When monoclinic Bi2HgO4 (#12) is calculated with r²SCAN, the E_form is -1.02 eV per atom.